First-principles data

crystal & space group & system & functional & remark & result \\
\hline
hexagonal niobium tungsten molybdenum carbide (NbW$_4$MoC$_6$) & P-6m2 & - & HSE06 hybrid DFT & - & density of electronic states g(E) within roughly 0.4 eV on either side of the Fermi level 0.207 states/eV per atom \\
orthorhombic palladium antimonide (PdSb$_2$) & Pnnm & under uniaxial strain of -1.2% in the [010] direction & r2SCAN meta-GGA & without LO-TO splitting & highest-frequency Γ mode without LO–TO splitting 206 cm⁻¹ \\
rhombohedral rubidium rhodium selenide (RbRhSe$_2$) & R-3m & - & DFT (PBEsol) & - & electron effective mass m* 0.26 mₑ \\
orthorhombic zinc zirconium oxide (Zn$_2$ZrO$_4$) & Imma & - & mBJ & - & theoretical band gap E$_g$ 3.63 eV \\
orthorhombic SrCa$_3$TeS$_3$ & Amm2 & - & HSE06 hybrid DFT & doubtful: it includes the strain energy of another functional's geometry & enthalpy of mixing ΔH$_{mix}$ from the Cmmm end members SrCa$_3$S$_4$ and SrCa$_3$Te$_4$ 64.70 meV per atom \\
LaPt3Al2 & P6/mmm & - & r2SCAN meta-GGA & - & highest Γ-point phonon frequency of the simulation cell 418.6 cm⁻¹ \\
orthorhombic intermetallic CuSn$_5$ & Cmmm & with the lattice vectors of AgSn$_5$ & PET-OMat-S (machine-learned potential) & - & lowest Γ-point phonon frequency excluding acoustic modes (imaginary reported as negative) -69.27 cm⁻¹ \\
tetragonal intermetallic CaEu$_5$Zn$_4$Ga$_2$ & I4/mmm & - & r2SCAN meta-GGA & - & cell volume per atom 25.7 Å^3/atom \\